When TaTiW₆ (Cmmm, #65) is calculated with r²SCAN+SOC, the volume is 16.0 Å3/atom.

We ran r2SCAN on Ba₃CaFe₂O₉ (P-3m1, #164) and found that its volume is 13.1 Å3/atom.